Computed values

RPBE//r²SCAN+rVV10 predicts that the reaction Ti* + 4 CH3COOH(g) → Ti vacancy holding 4 H + Ti(CH3COO)4(g) at a top Ti atom (originally bonded to 5 O) on clean (110) facet of rutile-structured TiO<sub>2</sub> (in-plane supercell area: 1.15 nm2) (remark: r2SCAN+rVV10 missed its lab check on which materials etch; sensitive to the slab's thickness) has an overall ΔE per removed atom of -0.13 eV.

rev-vdW-DF2//r²SCAN+rVV10 gives the reaction Zr* + 4 F* + 4 C2H6(g) → Zr vacancy + Zr(C2H5)4(g) + 4 HF(g) at a top Zr atom (originally bonded to already come out onto the surface, 6.4 Å from its site, and has 6 F) on F-covered monoclinic ZrO<sub>2</sub>(-111), 18.0 F atoms/nm² (1.33 nm² cell of a rebuilt version of the surface) (remark: r2SCAN+rVV10 missed its lab check on which materials etch; the surface has many rebuilt forms, and lower ones may exist; the surface is metastable, as it has a lower form) an overall ΔE per removed atom of 12.10 eV.

HSE06-D3(BJ)//r²SCAN+rVV10 gives the reaction Al* + 3 F* + 3 H2(g) → AlH3(g) + 3 HF(g) at the added Al atom (originally bonded to 5 F) on α-AlF<sub>3</sub>(01-12) carrying one AlF<sub>3</sub> adspecies (in-plane supercell area: 1.92 nm2) (remark: r2SCAN+rVV10 missed its lab check on which materials etch) an overall ΔE per removed atom of 8.01 eV.

r²SCAN+rVV10 gives the reaction Hf* + 4 F* + 4 SiBr4(g) → Hf vacancy + HfBr4(g) + 4 SiFBr3(g) at a top Hf atom (originally bonded to 6 F) on (100)-oriented HfF<sub>4</sub> surface (in-plane supercell area: 1.52 nm2) (remark: this method missed its lab check on which materials etch) an overall ΔE per removed atom of 2.21 eV.